{"formula": "reaction Mo(CH2CHCH2)Cp(CO)2* + O* → Mo(cyclo[CCHCHCHCH])(CH2CHCH2)(CO)2* + OH* on Mo(321)", "xc": "rev-vdW-DF2", "remark": "this method puts whole depositions too far uphill", "reaction energy (each species adsorbed separately) [eV]": -0.13}
{"formula": "bare Ru(0001) surface", "case": "reaction [C2H2O2]H* + RuO4 → [C2H2O2]ORuO2(OH)* at a full inhibitor layer of acetic acid (bound by AcOH → C2H3O2* + ½ H2; 7.6 per nm²), slab cell with a surface area of 1.57 nm²", "xc": "rev-vdW-DF2//r²SCAN+rVV10", "remark": "not checked against measurements", "reaction energy (from the separated reactants to the adsorbed products) [eV]": -0.82}
{"formula": "F-passivated Si(111)", "case": "reaction H(g) + F* → HF(g) (abstraction by a radical) at a surface Si atom, lateral cell area of 1.15 nm²", "xc": "HSE06-D3(BJ)//r²SCAN+rVV10", "remark": "not checked against measurements", "reaction energy (from the separated reactants to the separated products) [eV]": -0.36}
{"formula": "bare W(110) surface", "case": "reaction Mo(CO)6 → Mo(CO)5* + CO* at a full inhibitor layer of thiophene (bound by thiophene → C4H4S*; 2.7 per nm²), less one molecule per cell,, slab cell with a surface area of 1.48 nm²", "xc": "rev-vdW-DF2//r²SCAN+rVV10", "remark": "not checked against measurements; other bonds change too", "reaction energy (from the separated reactants to the adsorbed products) [eV]": -3.48}
{"formula": "reaction Rh(Cp)* + H* → Rh* + CpH* on Rh(111)", "xc": "optB88-vdW//rev-vdW-DF2", "remark": "this method puts whole depositions too far uphill", "reaction energy (each species adsorbed separately) [eV]": 0.68}
{"formula": "reaction SiCl* + H* → HCl* + Si* on Si-terminated tetragonal MoSi2(112) precovered with 7.3 Si per nm²", "case": "lateral cell area: 1.24 nm²", "xc": "r²SCAN+rVV10//rev-vdW-DF2", "remark": "not checked against measurements; the surface itself rearranges; the layer rearranges into a lower form than its reference; the search may have missed a lower arrangement of the layer", "reaction energy (each species adsorbed separately) [eV]": 1.63}
{"formula": "amorphous SiO2 surface with an OH density of 4.1 nm⁻²", "case": "reaction O-[C4H12NSi]* + HfCp2Cl2 → O-Hf(C5H5)2Cl* + [C4H12NSi]Cl (HfCp2Cl2 = dichlorobis(cyclopentadienyl)hafnium) at a full inhibitor layer of bis(dimethylamino)dimethylsilane (bound by SiMe2(NMe2)2 + H* → SiC4H12N* + C2H7N; 2.1 per nm²), less one molecule per cell,, slab cell with a surface area of 1.45 nm²", "xc": "r²SCAN+rVV10", "remark": "not checked against measurements; one patch of a glass that a learned potential made; the reference layer relaxed to a lower form; the slab has a lower form", "reaction energy (from the separated reactants to the adsorbed products) [eV]": 0.07, "reaction energy (from the separated reactants to the separated products) [eV]": 0.24}
{"formula": "clean Si(001)-(2×1) apart from the reaction site", "case": "reaction Br* + H* → HBr(g) (recombinative desorption) at neighbouring atoms of two dimers in one row (Si-Br and Ge-H), lateral cell area of 2.36 nm²", "xc": "RPBE//r²SCAN+rVV10", "remark": "not checked against measurements; a state with two lone dangling bonds may have a lower, spin-polarized form", "reaction energy (to the separated products) [eV]": 1.55}
{"formula": "amorphous HfO2 with 6.7 OH per nm²", "case": "reaction WF6 → WF5* + F*, 1.19 nm² cell", "xc": "rev-vdW-DF2//r²SCAN+rVV10", "remark": "not checked against measurements; one patch of a glass that a learned potential made; other bonds change too", "reaction energy (from the separated reactants to the adsorbed products, with the surface annealed) [eV]": -1.69}
{"formula": "CH2CH2CH2C* → CHCH2CH2C* + H* on Ir(211)", "xc": "RPBE//rev-vdW-DF2", "remark": "not checked against measurements", "reaction energy (each species adsorbed separately) [eV]": -0.18}
{"formula": "pristine (100) surface of TiN", "case": "reaction RuCp2 → C10H9Ru* + H* (by C-H scission, on the surface's metal atoms; RuCp2 = bis(cyclopentadienyl)ruthenium) at a full inhibitor layer of aniline (bound by aniline → C6H6N* + ½ H2; 4.5 per nm²), less one molecule per cell,, slab cell with a surface area of 1.78 nm²", "xc": "rev-vdW-DF2//r²SCAN+rVV10", "remark": "not checked against measurements; other bonds change too", "reaction energy (from the separated reactants to the adsorbed products) [eV]": -0.05}
{"formula": "Ta(NH)Br2* → Ta(HBr)NBr* on the N-terminated ε-TaN(10-11) surface", "xc": "optB88-vdW//rev-vdW-DF2", "remark": "this method puts whole depositions too far uphill", "reaction energy (each species adsorbed separately) [eV]": 2.27}